silicon (100)-(2×1) with a single fluorine on each dimer atom, etch step (*Ge)(*Si)SiF2 + F2(g) → (*Si)SiF3 + *GeF (F2 breaking the Si-Ge back bond; once the site has reacted with 1 F2; Ge in place of one of the site's Si neighbours), 1.18 nm² surface cell by RPBE//r2SCAN+rVV10 (remark: not checked against measurements; a ligand bridges two atoms, which the equation doesn't show) => E(product) − E(separated reactants) -5.80 eV
reaction HCl* + O* → OH* + Cl* on Al-terminated θ-CuAl2(001) by optB88-vdW//rev-vdW-DF2 (remark: not checked against measurements) => Δ_rE for separately adsorbed species -0.76 eV
the reaction Al(Me-amd)(CH3)2* → Al(CH3)2* + Me-amd* on Cu(111), Me-amd: N,N'-dimethylacetamidinate by RPBE//rev-vdW-DF2 (remark: this method puts whole depositions too far uphill) => Δ_rE for separately adsorbed species 0.21 eV
the reaction Al(C2H5)3* + ScCl3* → Al(C2H5)3Cl* + ScCl2* on Al/Sc-terminated Al3Sc(111) by RPBE//rev-vdW-DF2 (remark: this method puts whole depositions too far uphill) => Δ_rE for separately adsorbed species 0.87 eV